CdHgS2 (Pmn21), (100) surface, 8.3 Å film
functional: PET-MAD-S 1.6 (machine-learned potential)
surface energy γ: 0.30 J/m^2